First-principles data

Dy3 Ga1 Ni1 Se7 (space group P6_3, no. 173) by r2SCAN meta-GGA => rms thermal displacement of Se atoms parallel to c at 298 K 0.093 angstrom, u_rms,⊥c(Se, 298 K) 0.095 angstrom
Ba1 Fe4 O7 (space group P6_3/m, no. 176) by r2SCAN+U => rms thermal displacement of Ba atoms parallel to c at 298 K 0.082 angstrom, u_rms,⊥c(Ba, 298 K) 0.097 angstrom, rms thermal displacement of Fe atoms parallel to c at 298 K 0.070 angstrom, u_rms,⊥c(Fe, 298 K) 0.068 angstrom, rms thermal displacement of O atoms parallel to c at 298 K 0.087 angstrom, u_rms,⊥c(O, 298 K) 0.086 angstrom
Fe1 Rb3 S3 (space group P2_1/c, no. 14) by r2SCAN+rVV10 => rms displacement of S along the a axis at 298 K 0.147 angstrom, rms displacement of S along the b axis at 298 K 0.156 angstrom, rms thermal displacement of S atoms parallel to c at 298 K 0.145 angstrom
Mg7 N6 Si1 (space group Ibam, no. 72) by r2SCAN meta-GGA => rms displacement of Mg along the a axis at 298 K 0.069 angstrom, rms displacement of Mg along the b axis at 298 K 0.074 angstrom, rms thermal displacement of Mg atoms parallel to c at 298 K 0.086 angstrom, rms displacement of Si along the a axis at 298 K 0.054 angstrom, rms displacement of Si along the b axis at 298 K 0.053 angstrom, rms thermal displacement of Si atoms parallel to c at 298 K 0.057 angstrom